First-principles data

revPBE run on Ta3AlC [Pm-3m] finished: volume = 16 Å³ per atom
PET-OMAD-S (machine-learned potential) run on PbSi2CGe2 [P3m1] finished: volume = 18 Å³ per atom